Computed values

Bi$_4$RhNi [P2/m, #10] | r2SCAN+rVV10 | shear modulus 33 GPa | Young's modulus 88 GPa
Mg2In2Se5 [R3m] | r2SCAN+U+rVV10 | volume 26.7 Å³ per atom
Na3TeF [Pm-3m] | DFT (r2SCAN) | bulk modulus 33 GPa
Li$_4$BrCl$_3$ [Pm$\bar{3}$m, #221] | TDDFT on the F centre (PBE0, in an embedded cluster) | mean energy of the F centre's absorption band by TDDFT 3.53 eV | photon energy of the lowest part of the F centre's band by TDDFT 3.53 eV | splitting of the F centre's band by TDDFT 0.00 eV
CsC$_8$ (cesium graphite) [Fddd, #70] | DFT (r2SCAN) | magnetic moment 0.00 μB per atom
Bi$_2$Ba$_5$Te$_2$ [R3, #146] | hybrid DFT (HSE06) | calculated band gap with spin-orbit coupling 1.09 eV
Pt2AuCrO6 [C2/m] | r2SCAN+U (remark: the magnetic order is undecided) | largest atomic moment 2.48 μB | magnetisation 0.24 T | lead of parallel spins over the best other order 0.0 meV per magnetic atom
GeSi$_3$ [P$\bar{4}$m2, #115] | r2SCAN+rVV10 | density 3.16 g/cm³ | energy above competing phases 7 meV/atom | cohesive energy 4.62 eV/atom
Li6WO6 [R-3] | DFT (PBEsol) | volume 9.3 Å³ per atom
InLiC$_2$ [R$\bar{3}$m, #166] | DFT (r2SCAN) | density 3.67 g/cm³ | energy above competing phases 76 meV/atom | cohesive energy 4.91 eV/atom | states at Fermi level 0.12 per eV per atom
B$_2$SO$_6$ (213) [I$\bar{4}$2m, #121] | r2SCAN+rVV10 | surface energy 0.17 J/m²
Ga$_7$MnAg$_7$NaO$_8$S$_8$ [P1, #1] | DFT (r2SCAN) (remark: the magnetic order is undecided) | largest atomic moment 3.39 μB | magnetisation 0.08 T | lead of parallel spins over the best other order 0.0 meV per magnetic atom